{"compound": "ordered Rb0.5K0.5C", "space_group": "#62", "system": "(010) surface, 11.4 Å slab", "method": "r²SCAN", "surface energy σ [J m-2]": 0.28}
{"compound": "ordered PtS0.5Te1.5", "space_group": "#12", "method": "rVV10", "ΔHf [eV per atom]": -0.30}